Simulation summary

According to transition-state theory on rev-vdW-DF2//r2SCAN+rVV10 (no better than guessing on published processes), the initial uptake of methoxo(methyl)bis(methylcyclopentadienyl)hafnium after the inhibitor butylphosphonic acid (100 Pa; a full layer wherever it stays) on clean copper (111) versus OH-terminated amorphous SiO2 (4.1 OH/nm²) (precursor at 10 Pa) (remark: this method missed its lab check on sticking probabilities; first steps on ideal surfaces, not a film's selectivity; one patch of a glass that a learned potential made; the limits are for a further step that takes 1 s or no time; the reference surface relaxed to a lower form; the slab has a lower form; this approach missed its lab check on selectivity; uptake on Cu(111) is rough; uptake on SiO2 is rough) has a lower limit of log10 of the uptake rate on Cu(111) over that on SiO2 (150 °C) of -27.6, a lower limit of log10 of the uptake rate on Cu(111) over that on SiO2 (250 °C) of -24.6, a lower limit of log10 of the uptake rate on Cu(111) over that on SiO2 (350 °C) of -22.5, a upper limit of log10 of the uptake rate on Cu(111) over that on SiO2 (150 °C) of -20.2, a upper limit of log10 of the uptake rate on Cu(111) over that on SiO2 (250 °C) of -16.0 and a upper limit of log10 of the uptake rate on Cu(111) over that on SiO2 (350 °C) of -13.2.